crystal & space group & theory & calculated least direct gap by G0W0 with spin-orbit coupling [eV] & calculated excess of the least direct gap over the band gap by G0W0 with spin-orbit coupling [eV] \\
\hline
Ag2MgGeTe4 & I-4 & G0W0@r²SCAN (with r²SCAN's spin-orbit coupling added) & 1.03 & 0.00 \\